PET-MAD-S 1.6+D3(BJ) (machine-learned potential) run on InGaAlN3 [P3m1], +1.5% biaxial strain in the (0001) plane, other dimensions held finished: energy relative to the unstrained cell = 7.250 meV/atom, mean in-plane stress, positive in tension = 6.078 GPa
PET-OMat-S (machine-learned potential) run on fluorite-type Al2Cu [Fm-3m], +3% biaxial strain in the (001) plane finished: energy relative to the unstrained cell = 12.05 meV/atom, mean in-plane stress, positive in tension = 4.076 GPa
GFN1-xTB (tight binding) run on WMo3S5Se3 [Cm], -1.5% equibiaxial strain in (100) (remark: doubtful: it relaxed to a cell whose proportions differ from the given one's by over 8%) finished: energy relative to the unstrained cell = 4.854 meV/atom, mean in-plane stress, positive in tension = -2.916 GPa
rigid-ion Morse (force field) run on Sc2GeSiO7 [Cm], +3% biaxial strain in the (001) plane finished: energy relative to the unstrained cell = 12.88 meV/atom, mean in-plane stress, positive in tension = 5.449 GPa
PBEsol run on Al3PAsSb [P3m1], -1.5% equibiaxial strain in (0001) finished: energy relative to the unstrained cell = 5.047 meV/atom, mean in-plane stress, positive in tension = -2.295 GPa
SevenNet-l3i5 (machine-learned potential) run on MoCrB4 [P6/mmm], uniaxial strain ε = +0.75% along [1-100] finished: energy relative to the unstrained cell = 0.510 meV/atom, uniaxial stress, positive in tension = 2.636 GPa
PET-OMAD-S (machine-learned potential) run on InGaAsSb [Pmm2], +1.5% biaxial strain in the (001) plane finished: energy relative to the unstrained cell = 2.647 meV/atom, mean in-plane stress, positive in tension = 0.985 GPa
r²SCAN run on CoPdSbAs [Pmm2], +1.2% equibiaxial strain in (001) finished: energy relative to the unstrained cell = 2.723 meV/atom, mean in-plane stress, positive in tension = 1.977 GPa